Calculated properties

formula; space group; functional; result
AlIrLaO6; P-31c; r2SCAN; "mean on site force constant (La) 130 N/m; mean on site force constant (Al) 282 N/m; mean on site force constant (Ir) 777 N/m; mean on site force constant (O) 224 N/m"
Cu2HfSSeTe; C2/m; r2SCAN; "mean on site force constant (Cu) 74 N/m; mean on site force constant (Hf) 191 N/m; mean on site force constant (Te) 128 N/m; mean on site force constant (Se) 140 N/m; mean on site force constant (S) 137 N/m"
HoMoO6Sr2; P21/c; r2SCAN+U; "mean on site force constant (Sr) 101 N/m; mean on site force constant (Ho) 271 N/m; mean on site force constant (Mo) 481 N/m; mean on site force constant (O) 169 N/m"
BaFPt; R-3m; r2SCAN; "mean on site force constant (Ba) 80 N/m; mean on site force constant (Pt) 199 N/m; mean on site force constant (F) 45 N/m"
RbCrUO6(OH)·H2O; P21/c; r2SCAN; "mean on site force constant (Rb) 26 N/m; mean on site force constant (Cr) 991 N/m; mean on site force constant (U) 729 N/m; mean on site force constant (O) 304 N/m; mean on site force constant (H) 273 N/m"
Ho6O12W; R-3; r2SCAN; "mean on site force constant (Ho) 255 N/m; mean on site force constant (W) 547 N/m; mean on site force constant (O) 200 N/m"
strontium triarsenide (SrAs3); C2/m; r2SCAN+rVV10; "mean on site force constant (Sr) 67 N/m; mean on site force constant (As) 127 N/m"
C14H10HgN6S2; C2/c; r2SCAN+rVV10; "mean on site force constant (Hg) 108 N/m; mean on site force constant (C) 802 N/m; mean on site force constant (N) 599 N/m; mean on site force constant (H) 230 N/m; mean on site force constant (S) 219 N/m"
MgO8Zn7; P3m1; r2SCAN; "mean on site force constant (Mg) 215 N/m; mean on site force constant (Zn) 177 N/m; mean on site force constant (O) 205 N/m"
O6Sc3Y; Ia-3; r2SCAN; "mean on site force constant (Y) 272 N/m; mean on site force constant (Sc) 249 N/m; mean on site force constant (O) 184 N/m"
tetragonal magnesium manganite; -; r2SCAN+U; "mean on site force constant (Mg) 187 N/m; mean on site force constant (Mn) 333 N/m; mean on site force constant (O) 213 N/m"
Bi6MnTe10; R-3m; r2SCAN+rVV10; "mean on site force constant (Bi) 73 N/m; mean on site force constant (Mn) 44 N/m; mean on site force constant (Te) 68 N/m"
AgBaCrSe3; P21/m; r2SCAN; "mean on site force constant (Ag) 69 N/m; mean on site force constant (Ba) 60 N/m; mean on site force constant (Cr) 120 N/m; mean on site force constant (Se) 94 N/m"
InLa3MnS7; P63; r2SCAN; "mean on site force constant (La) 108 N/m; mean on site force constant (Mn) 69 N/m; mean on site force constant (In) 177 N/m; mean on site force constant (S) 101 N/m"
AgCuHgGeS4; I-4; r2SCAN; "mean on site force constant (Ag) 49 N/m; mean on site force constant (Cu) 63 N/m; mean on site force constant (Hg) 58 N/m; mean on site force constant (Ge) 223 N/m; mean on site force constant (S) 136 N/m"
C4H8CuN2O6; P21/c; r2SCAN+rVV10; "mean on site force constant (N) 868 N/m; mean on site force constant (H) 238 N/m; mean on site force constant (Cu) 218 N/m; mean on site force constant (C) 934 N/m; mean on site force constant (O) 437 N/m"